Within ωB97M-V/SMD//B3LYP-D4, the intermediate in the aqueous cleavage of the In-P bond of In(OH)2(H2O)-PH2 (a cluster model of InP) by acid hydrolysis with H3O⁺ (1 further explicit water, etchant at 1 mol/L, hydrolysis; at this point: with the bond whole and no new group other than water on the metal) is found to have a WBI of the In–P bond to the leaving group of 0.47, a charge of the central In in Knizia's intrinsic atomic orbital scheme of 1.49 e and an IAO charge on the leaving P of 0.21 e.
Within ωB97M-V/SMD//B3LYP-D4, the third transition state of In-P bond oxidation in an In(OH)2(H2O)-PH2 cluster representing InP, by Br2 in water (3 further explicit waters, etchant at 1 mol/L, multistep oxidation; at this point: In-P breaks) is found to have a WBI of the In–P bond to the leaving group of 0.14, a charge of the central In in Knizia's intrinsic atomic orbital scheme of 1.58 e and an IAO charge on the leaving P of 0.28 e.